crystal	symmetry	functional	volume [Å³/atom]
CGe	#12	GFN1-xTB (tight binding)	12.8
SrIn2H2	P-3m1	HSEsol	18.9